Compound & Symmetry & Functional & Volume per atom [Å³/atom] \\
\hline
Pt$_{7}$Co$_{2}$ & Fmmm & MACE-MPA-0 (machine-learned potential) & 14.8 \\
Bi$_{3}$Sb$_{2}$S & C2/m & PET-OMat-S (machine-learned potential) & 30.5 \\
SrBaSi & Pnma & HSE06 hybrid DFT & 36.2 \\
GaIn$_{4}$Ti$_{5}$ & P4/mmm & r2SCAN meta-GGA & 18.2 \\
NiPtCoFe$_{3}$ & Amm2 & EAM (force field) & 11.6 \\
TlK$_{2}$PO$_{4}$ & I-42m & MS0 & 18.0 \\
Ga$_{2}$Ni$_{2}$Ca & P4/nmm & DFT (PBEsol) & 16.2 \\
Au$_{3}$Sc & Pmmn & DFT (PBEsol) & 17.4 \\